First-principles data

The neutral Ir vacancy in MnIr3 (Pm-3m) (32-atom cell, Ir-rich) was studied in GGA-PBEsol, where its formation enthalpy equals 2.43 eV. The neutral K vacancy (site 1 of 2) in K3Ta2PbO9 (P-3m1) (30-atom cell, from the pure elements) was studied in HSE (remark: doubtful: it includes the strain energy of another functional's geometry), where its formation enthalpy equals 5.63 eV. The neutral Be vacancy in ordered BeCl1.5I0.5 (Cm) (36-atom cell, from the pure elements) was studied in r²SCAN+D3(BJ), where its formation enthalpy equals 4.50 eV. A neutral Li interstitial in ordered Ge0.2Si0.8C (C2) (40-atom cell, from the pure elements) was studied in mBEEF (remark: doubtful: it includes the strain energy of another functional's geometry), where its formation enthalpy equals 2.07 eV. Within DFT-LDA, the neutral Fe vacancy in LaFeSi3 (I4mm) (25-atom cell, from the pure elements) (remark: doubtful: it includes the strain energy of another functional's geometry) is found to have a formation enthalpy of 2.38 eV. Neutral antisite As on the Sb sublattice (next to 4 In) in ordered In0.5Al0.5As0.5Sb0.5 (P3m1) (32-atom cell, from the pure elements) was studied in LAK (remark: doubtful: it includes the strain energy of another functional's geometry), where its formation enthalpy equals -0.73 eV. Within DFT-LDA, a neutral Hf-on-Rh antisite in Hf2RhNiCu2Al2 (P-4m2) (32-atom cell, from the pure elements) (remark: doubtful: it includes the strain energy of another functional's geometry) is found to have a formation enthalpy of 3.29 eV. Within HSE, neutral antisite Ge on the Bi sublattice in Ge2BiGaTe5 (R3m) (36-atom cell, from the pure elements) (remark: doubtful: it includes the strain energy of another functional's geometry) is found to have a formation enthalpy of 0.20 eV.